{"compound": "T-phase (P42/nmc) ZrO2 (110) film with 6 layers of metal ions and vacuum on both sides", "system": "orientation given for a 3.6 × 3.6 × 5.2 Å bulk cell, each surface carrying 2 adsorbed NH3 per 26 Å²", "method": "LDA on r²SCAN+rVV10 geometries", "remark": "not checked against measurements; it may have no barrier to the lower form; only metastable", "surface energy γ (mean of both faces, relative to the crystal and free NH3 at 0 K) [J m-2]": 0.4, "energy with respect to the bulk monoclinic (P21/c) phase and isolated NH3 at 0 K [meV per cation]": 174.6, "adsorption energy per NH3 relative to the bare film (negative if favorable) [eV]": -1.417}
{"compound": "m-Hf0.5Zr0.5O2 (010) slab in vacuum (P21/c, 6 cation layers)", "system": "hafnium and zirconium occupying alternate planes, 1 NH3 added to each face of the 27 Å² cell", "method": "PBEsol on r²SCAN+rVV10 geometries", "remark": "not checked against measurements", "surface energy γ (mean of both faces, relative to the crystal and free NH3 at 0 K) [J m-2]": 0.9, "energy with respect to the bulk monoclinic (P21/c) phase and isolated NH3 at 0 K [meV per cation]": 253.9, "adsorption energy per NH3 relative to the bare film (negative if favorable) [eV]": -0.791}